formula  space group  case  functional  remark  result
TlBaOBr  #59  -  rev-vdW-DF2  -  magnetic moment 0.00 μB per atom
Ca3AsN  Pm-3m  -  r2SCAN+rVV10  -  magnetic moment 0.00 μB per atom
CaZrTeO₆  #149  -  DFT-r2SCAN  -  enthalpy of formation -2.51 eV atom⁻¹
TaSe₂I₂  #2  -  DD-r2SCANH with spin-orbit coupling  -  calculated energy band gap 1.75 eV
thallium bismuth oxide TlBiO₃  #161  -  DFT-r2SCAN  -  enthalpy of formation -1.00 eV atom⁻¹
hole polaron in MgO strained by +1% and +0.5%  -  -  HSE with exact exchange tuned to Koopmans' condition for each design  -  self-localisation energy 0.373 eV; activation barrier for site-to-site hopping 0.103 eV; optical depth (E_opt) 1.78 eV; remaining energy (after removal of the hole) 0.000 eV
tantalum nitride Ta₄N₅  #87  (130) face  DFT-PBE  -  surface energy σ 1.38 J m-2
HfSeS  #87  (100) face  r2SCAN+rVV10  -  surface energy σ 0.37 J m-2
Rb2Sn2O3  C2/m  -  DFT-r2SCAN  -  enthalpy of formation -1.57 eV atom⁻¹
Mg₂PoTe  #122  -  evGW0  -  calculated energy band gap 3.14 eV
intermetallic LaPdBi  #216  (110) face  DFT-r2SCAN  -  surface energy σ 0.96 J m-2
CuSbI  #166  -  HSE06+D3  -  calculated min. direct gap 1.65 eV; density ρ 6.23 g/cm^3
potassium thallium copper chloride KTlCuCl₃  #63  -  rev-vdW-DF2  -  magnetic moment 0.00 μB per atom
ditantalum boride (Ta₂B)  #63  (010) face  DFT-r2SCAN  -  surface energy σ 3.58 J m-2
ordered Cs₀.₅Li₁.₅Pt₃  #162  -  DFT-PBE  -  density ρ 10.90 g/cm^3; E_hull (compound itself excluded from the hull) -36 meV/atom; crystal binding energy relative to isolated atoms 4.36 eV atom⁻¹; Fermi-level density of states 0.31 per eV per atom
magnesium-doped CuScO₂ with a dopant concentration of 10^19.6 cm⁻³, annealed at 450 °C after growth at 580 °C, an anion share of 1, a copper share of 1 and a hydrogen partial pressure of 10^−1 bar  -  -  HSE06 defect energies in mass-action equilibrium  hydrogen from H2 or its compound with the anion, whichever gives it the lower chemical potential  log10 of the free hole concentration p in cm⁻³ 18.59; chemical potential excess over saturation 0.260 eV